| formula | space group | system | functional | remark | result |
|---|---|---|---|---|---|
| zinc-blende GeSi | F-43m | Er on Si's site | DFT-HSE06 | 4f levels left out | charge-state transition level (+/0) referenced to the VBM 0.20 eV; charge-state transition level (+/0) under the CBM 0.90 eV; charge-state transition level (0/-) referenced to the VBM 0.41 eV; charge-state transition level (0/-) under the CBM 0.69 eV |
| Hf2Rh5Pt | Pbam, #55 | - | DFT-r2SCAN | - | V_zz(Hf) 0.88 ×10²¹ V/m²; (V_xx − V_yy)/V_zz at the Hf site 0.03; absolute value of eQV_zz/h at the hafnium nucleus 71.6 MHz; highest nuclear quadrupole resonance frequency of hafnium 15.3 MHz; V_zz(Pt) -8.62 ×10²¹ V/m²; (V_xx − V_yy)/V_zz at the Pt site 0.15 |
| LiTcO4·3H2O | P63mc | holes | HSE06 + spin-orbit coupling | The holes are so heavy that they may hop rather than move in bands, which the calculation assumes | Seebeck coefficient S at T = 900 K and doping concentration 1e+18 cm⁻³ 888 μV K⁻¹; Seebeck coefficient S at T = 900 K and doping concentration 1e+19 cm⁻³ 689 μV K⁻¹; Seebeck coefficient S at T = 900 K and doping concentration 1e+20 cm⁻³ 490 μV K⁻¹; Seebeck coefficient S at T = 900 K and doping concentration 1e+21 cm⁻³ 290 μV K⁻¹ |
| HgNiO2 | R-3m, #166 | - | r2SCAN+U | - | V_zz(Hg) -74.1 ×10²¹ V/m²; (V_xx − V_yy)/V_zz at the Hg site 0.00; absolute value of eQV_zz/h at the mercury nucleus 694 MHz; highest nuclear quadrupole resonance frequency of mercury 347 MHz |
| inverse spinel Zn2SnO4 | P4122, #91 | Al substitutional on Sn | r2SCAN with HSE06 band edges | - | charge-state transition level (+/0) referenced to the VBM 0.59 eV |
| Co2Sn3 | R-3c, #167 | - | r2SCAN + spin-orbit coupling | - | anisotropy constant K -0.67 MJ/m³; E_MCA -0.20 meV per magnetic atom |
| Sr2FeSnO6 | Fm-3m | - | DFT-r2SCAN | - | Curie temp. 348 K; D_sw 261 meV Å²; micromagnetic exchange constant 3.4 pJ/m |
| V2AuGa | P4/mmm, #123 | - | DFT-r2SCAN | - | V_zz(Au) -32.1 ×10²¹ V/m²; (V_xx − V_yy)/V_zz at the Au site 0.00 |